Calculated properties

compound; space group; system; method; remark; result
Hf2MoPt; Fm-3m; Zr substituting for Hf, 6.25% Zr; r2SCAN; -; density of states within about 0.4 eV of the Fermi level 0.375 states/eV per atom
Ta₄MoS₃Se₇; Cm; Sb-for-S substitution (site 1 of 3), 1/9 substitution; r²SCAN+D3(BJ); -; density of states within about 0.4 eV of the Fermi level 0.517 states/eV per atom
YAu₂Al₂; I4/mmm; neutral missing Al atom, 25-site supercell; SCAN+rVV10; -; density of states within about 0.4 eV of the Fermi level 0.473 states/eV per atom
FePt₆Ni₅; Cmmm; neutral missing Pt atom (next to 1 Fe, 7 Ni and 4 Pt), 36-site supercell; HSE06; -; "density of states within about 0.4 eV of the Fermi level 0.322 states/eV per atom; spin polarisation near the Fermi level -28.79 %; net spin moment of the cell 33.84 μB; largest spin moment on one atom 3.692 μB"
CV₂; P3̄m1; Y-for-vanadium substitution, 1/18 substitution; BEEF-vdW; -; density of states within about 0.4 eV of the Fermi level 0.702 states/eV per atom
Mg₅Rh₄Pt; P4/mmm; -; HSE06; -; density of states within about 0.4 eV of the Fermi level 0.322 states/eV per atom
Li₂IrCl₆ (lithium hexachloroiridate(IV)); R3̄; S-for-Cl substitution, 16.7% S doping; MS1; -; "density of states within about 0.4 eV of the Fermi level 0.057 states/eV per atom; spin polarisation near the Fermi level -43.07 %; net spin moment of the cell 2 μB; largest spin moment on one atom 0.695 μB"
TaMo3S6Se2; P-6m2; neutral S vacancy (site 2 of 3), 48-atom cell; GFN1-xTB (tight binding); doubtful: it relaxed to a cell whose proportions differ from the given one's by over 8%; density of states within about 0.4 eV of the Fermi level 0.314 states/eV per atom
Sr₂ScIr₄Ge₃; P4̄m2; Sb-for-Ge substitution (4-fold site), 1/12 substitution; r2SCAN; -; density of states within about 0.4 eV of the Fermi level 0.345 states/eV per atom
CrAu₃; I4/mmm; neutral missing Au atom (site 2 of 2), 32-site supercell; PBEsol; -; "density of states within about 0.4 eV of the Fermi level 0.370 states/eV per atom; net spin moment of the cell 0.000 μB; largest spin moment on one atom 3.642 μB"
Zr3IrN; Cmcm; Hf substituting for Zr (15-fold site), 1 in 18; PBEsol; -; density of states within about 0.4 eV of the Fermi level 0.613 states/eV per atom
Sr5Ge3; I4/mcm; -; HSE06; doubtful: the average over energy may be far from the value at the Fermi level itself, and can even change the other way; density of states within about 0.4 eV of the Fermi level 0.367 states/eV per atom
ordered Hf₀.₂₅Zr₀.₇₅Bi; Pmmn; Na-for-Hf substitution, 1/4 substitution; r2SCAN; -; density of states within about 0.4 eV of the Fermi level 0.534 states/eV per atom
Ti₂Pt₂Pd; P4/mbm; Ni-for-Pt substitution, 1/12 substitution; r2SCAN; -; density of states within about 0.4 eV of the Fermi level 0.626 states/eV per atom
Nb₃Ru₄Ga; R3̄m; neutral Nb on the Ga site, 32-site supercell; r²SCAN+SOC; -; density of states within about 0.4 eV of the Fermi level 0.757 states/eV per atom
Hf₂NbSb; P4/mmm; Ta-for-Nb substitution, 1/8 substitution; BLYP; -; density of states within about 0.4 eV of the Fermi level 0.701 states/eV per atom